Simulation summary

ordered Ba0.5Sr0.5I2 (space group R-3m) | SevenNet-l3i5 (machine-learned potential) | highest zone-centre vibration of the computed cell: 80.53 cm⁻¹